Computed values

SOGGA run on La2Pd5Zn2 [#123] finished: DOS near EF (about ±0.4 eV) = 0.445 states/eV per atom
SOGGA11 run on Zr4Fe3RuCo16 [P-43m] finished: net spin moment = 1.2 μB per atom